First-principles data

When monoclinic C8H8Cl4 (P21/c) is calculated with r2SCAN+rVV10+SOC, the effective mass of electrons is 2.39 mₑ.

When hexagonal calcium palladium oxide (CaPdO3) (P63/mmc) (at 8 GPa) is calculated with r2SCAN, the effective mass of electrons is 0.84 mₑ.

We ran HSE06+D3 on triclinic C8H12S4 (P-1) (at 3 GPa) and found that its effective mass of electrons is 1.63 mₑ.

We ran PBEsol on tetragonal barium molybdenum oxide (BaMoO4) (I41/amd) and found that its effective mass of electrons is 1.09 mₑ.